formula & case & method & remark & harmonic frequency [cm^-1] \\
\hline
α-cristobalite SiO$_{2}$(101) surface with 4.9 single silanol groups per nm² & band of the Mo-O stretch of O bonded to Mo and Si (mixed with the Si-O stretch of O bonded to Mo and Si; one mode per cell) at the reacting site before the step O-MoCl4* + H2O + H2O → O-MoCl3(OH)* + HCl + H2O (earlier: MoCl5 binds at O-H and loses Cl as HCl), cell covering 1.6 square nanometres & DFT-PBEsol & such values missed their lab check in r2SCAN+rVV10 & 949 \\
otherwise H-saturated Si(111) surface & band of the Si-H stretch of SiH bonded to three Si (one mode per cell) at the reacting site after the step SiH4(g) → SiH3* + H* (at two neighbouring top atoms (bare Si and bare Si)), cell covering 1.2 square nanometres & DFT-PBEsol & the product may have lower forms & 2085 \\